DFT results

crystal, symmetry, method, surface energy σ [J/m^2]
Li3BP2O8(100) surface, "C2/c, no. 15", DFT (r2SCAN), 0.5